DFT results

Formula & Case & Method & Remark & Quadrupole coupling C_Q of ¹⁷O [MHz] & Field-gradient asymmetry η \\
\hline
amorphous InGaZnO$_4$ with a low mass density of 4.75 g cm⁻³ & O atom (bonded to 1 Ga and 2 Zn; 3.64 Å from the defect) at interstitial H (charge -1; as a hydroxyl; nearest metals Zn at 2.5 Å, In at 2.9 Å, Ga at 3.3 Å, Ga at 3.4 Å and Zn at 3.6 Å) & DFT (r2SCAN) & such values missed their lab check; a learned potential made the glass; it may ionize in a larger cell; metals trap two of the electrons, and in HSE06 such forms are almost never as stable as charge +1 & 5.56 & 0.32 \\